formula  space group  functional  result
SmPd2Ge2  I4/mmm  r2SCAN  CIE 1976 lightness 72; CIE 1976 a* coordinate 6; CIELAB b* 7; colour coordinate C* (CIELAB) 10
rhombohedral Li8MnO6  R-3  r²SCAN+U shifted to the HSE06 gap  n_o(589 nm) 1.95; index of refraction for c-polarized light (589 nm) 1.98
cubic Ca3Ge3Mo2O12  Ia-3d  r²SCAN+U  O 2p orbital occupancy per atom 5.1; O 2p-band center vs. VBM (occupied states) -3.81 eV
orthorhombic La4Au2O9  Pbcn  r²SCAN shifted to the HSE06 gap  RI (long-wavelength limit) 2.15; electronic contribution to the dielectric constant 4.62; index of refraction at 589 nm 2.21; double refraction at long wavelengths 0.196; birefringence Δn at 589 nm 0.229; Abbe number 25
RbBa2PaS5  Immm  r²SCAN+rVV10  theoretical direct gap E_g,dir with spin-orbit coupling included 1.69 eV
rhombohedral Ca4Ag3Sn  R-3m  r2SCAN  interband contribution to ε_2 at 3 eV 8.8; interband contribution to ε_2 at 5 eV 4.6
YPt5Si2  Immm  r2SCAN  nearest-neighbour Pt–Si distance 2.32 Å; nearest-neighbour Y–Si distance 3.13 Å
tetragonal Ca3MgIn2  P4/mmm  r2SCAN  magnitude of C_Q(In) 35.6 MHz; highest pure quadrupole resonance frequency of indium 5.94 MHz